Simulation summary

Crystal & Symmetry & Theory & net magnetization [μ_B/atom] \\
\hline
NaSe$_{6}$Th$_{2}$ & Pmm2, no. 25 & r2SCAN+rVV10 & 0.0 \\
AuBiS$_{2}$ & Fd$\bar{3}$m, no. 227 & r2SCAN+D4 & 0.0 \\
Au$_{6}$CaGe$_{2}$ & P4/mmm, no. 123 & r²SCAN & 0.0 \\
AgAlCl4 & Pmn21 & r2SCAN+rVV10 & 0.0 \\